Simulation summary

| Compound | Space group | Theory | Electron band mass [m_e] |
|---|---|---|---|
| trigonal zinc silicon nitride (ZnSiN₂) | #156 | LDA | 0.27 |
| Mg3ZnSe4 | R-3m | WC | 0.26 |